## ScBiS2 [C2/c]
PET-OMAD-S (machine-learned potential) results
ΔH$_{f}$: -1.29 eV per atom

## C2 Hf1 Ta1(100) [#129], 6.4 Å thick film
r2SCAN results
remark: doubtful: it includes the strain energy of another functional's geometry
surface formation energy: 3.65 J/m2